Crystal, Symmetry, Theory, Bulk modulus [GPa]
HfN₂Zr, "P4/mmm, No. 123", DFT (PBEsol), 280